Simulation summary

r²SCAN+rVV10 predicts that the (111) POBr3 surface (space group Pnma, #62) has a surface energy of 0.12 J/m².
r²SCAN gives the (310) surface of K3Ta(O2)4 (space group I-42m) (remark: may be polar) a surface energy of 0.53 J/m².